r2SCAN+rVV10 predicts that Pd<sub>2</sub>SeS [Pmc2<sub>1</sub>] (without spin polarization) has a calculated density of 7.28 g cm⁻³ and a crystal binding energy relative to isolated atoms of 4.07 eV/atom. r²SCAN gives V<sub>2</sub>Mo [I4/mmm] a calculated density of 7.85 g cm⁻³, a crystal binding energy relative to isolated atoms of 5.08 eV/atom and an electronic density of states at the Fermi level N(E<sub>F</sub>) of 1.211 per eV per atom. r2SCAN+rVV10 gives Cd2Ga3P3Se2 [Cmc21] (no spin) a calculated density of 4.92 g cm⁻³ and a crystal binding energy relative to isolated atoms of 3.33 eV/atom. r²SCAN predicts that Y4GaN5 [P1] has a calculated density of 5.76 g cm⁻³, a ΔE vs. competing phases of 191 meV/atom and a crystal binding energy relative to isolated atoms of 5.83 eV/atom. r²SCAN gives La<sub>2</sub>Fe<sub>3</sub>Sn<sub>5</sub> [P-1] a calculated density of 7.29 g cm⁻³ and an electronic density of states at the Fermi level N(E<sub>F</sub>) of 0.49 per eV per atom. r2SCAN+rVV10 predicts that Li3CaCuTe3 [R3m] has a calculated density of 4.43 g cm⁻³, a ΔE vs. competing phases of 40 meV/atom and a crystal binding energy relative to isolated atoms of 3.46 eV/atom. r²SCAN gives Mo<sub>2</sub>SiO<sub>6</sub> [C2/m] a calculated density of 5.23 g cm⁻³, a ΔE vs. competing phases of 352 meV/atom, a crystal binding energy relative to isolated atoms of 5.73 eV/atom and an electronic density of states at the Fermi level N(E<sub>F</sub>) of 0.17 per eV per atom. r²SCAN predicts that CuSi<sub>3</sub> [C2/m] has a calculated density of 3.50 g cm⁻³, a ΔE vs. competing phases of 49 meV/atom, a crystal binding energy relative to isolated atoms of 4.45 eV/atom and an electronic density of states at the Fermi level N(E<sub>F</sub>) of 0.07 per eV per atom. r²SCAN predicts that Ag<sub>4</sub>AlVO<sub>6</sub> [Pmn2<sub>1</sub>] has a calculated density of 5.83 g cm⁻³ and a ΔE vs. competing phases of 122 meV/atom. r2SCAN+rVV10 predicts that HfWO<sub>5</sub> [P2<sub>1</sub>/c] has a calculated density of 8.66 g cm⁻³, a ΔE vs. competing phases of 37 meV/atom and a crystal binding energy relative to isolated atoms of 7.14 eV/atom. r2SCAN+U+rVV10 predicts that CoThCl<sub>6</sub> [P2/c] has a calculated density of 4.25 g cm⁻³ and a ΔE vs. competing phases of 59 meV/atom. r²SCAN gives ThSi [Pnma] a calculated density of 8.86 g cm⁻³, a ΔE vs. competing phases of -29 meV/atom, a crystal binding energy relative to isolated atoms of 6.02 eV/atom and an electronic density of states at the Fermi level N(E<sub>F</sub>) of 0.55 per eV per atom. When it is measured, the density is 9.03 g/cm³ (B27, calculated from lattice constants, X-ray). r²SCAN gives CuGeC [P3] a calculated density of 5.37 g cm⁻³, a ΔE vs. competing phases of 73 meV/atom and a crystal binding energy relative to isolated atoms of 5.06 eV/atom. r²SCAN gives Sc<sub>3</sub>Co<sub>3</sub>SnGe<sub>2</sub> [P-62m] a calculated density of 6.46 g cm⁻³, a ΔE vs. competing phases of 50 meV/atom, a crystal binding energy relative to isolated atoms of 4.71 eV/atom and an electronic density of states at the Fermi level N(E<sub>F</sub>) of 0.31 per eV per atom. r²SCAN gives BaFeGaO<sub>4</sub> [Cmc2<sub>1</sub>] a calculated density of 5.04 g cm⁻³, a ΔE vs. competing phases of 14 meV/atom and a crystal binding energy relative to isolated atoms of 5.29 eV/atom. r2SCAN+U predicts that BaLaFe3O7 [Cmm2] has a calculated density of 4.99 g cm⁻³ and a ΔE vs. competing phases of 48 meV/atom.